DFT results

With PET-OMat-S (machine-learned potential), we obtain for Cd at the In position (Cd$_\text{In}$) (6-fold site) in indium monoselenide (space group Pmmn) (1-in-12 replacement) a substitutional energy of 0.1 eV.

Calculations on a (001) slab of CsTiTe$_2$ (space group C2/c) (film thickness 11.8 Å) with hybrid DFT (HSE06) yield an ionization potential (IP) of 5.1 eV.

With DFT (PBEsol), we obtain for Sn at the Ta position (Sn$_\text{Ta}$) (6-fold site) in ZrTa$_4$C$_3$ (space group P6$_3$/mmc) (12.5% Sn-doped) a mean density of states in a window of roughly ±0.4 eV centred on E$_F$ of 0.531 states/eV per atom.

With hybrid DFT (HSE06), we obtain for the (100) surface of Au6Ag2Zn3 (space group C2/m) (13.9 Å film) a mean density of states in a window of roughly ±0.2 eV centred on E$_F$ of 0.265 states/eV per atom.

With r²SCAN+rVV10, we obtain for CrRh$_3$ (space group Pm-3m) a mean density of states in a window of roughly ±0.2 eV centred on E$_F$ of 0.961 states/eV per atom, a mean Fermi velocity ⟨v$_F$⟩ of 5.167 10⁵ m/s, a spin polarisation of the electronic states near the Fermi level of 23.34 % and a maximum spin magnetic moment on a single atom of 2.752 Bohr magnetons.

With DFT (LDA), we obtain for Cd$_3$ZnHg$_2$O$_6$ (space group C2/m) a calculated E$_g$ of 0.7 eV.

Calculations on a (10-11) slab of BaGa$_3$ (space group P6$_3$/mmc) (film thickness 10.9 Å) with r²SCAN+D3(BJ) yield a vacuum work function of 3.5 eV.

With PBEsol+DMFT, we obtain for Fe substituting for Co in Mo3Co (space group Pm-3n) (1 in 8) a largest paramagnetic-state d-shell local moment at long times of 1.393 Bohr magnetons and a maximum short-time (τ = 0) d-shell moment of 2.182 Bohr magnetons.